DFT results

formula  space group  system  functional  remark  ω_max(Γ) [cm⁻¹]
MgMoN2  P63/mmc  +1.5% biaxial strain in the (10-10) plane  PBEsol  without LO-TO splitting  758
Y2ZrC3  I4/mmm  -  PBEsol  without LO-TO splitting  523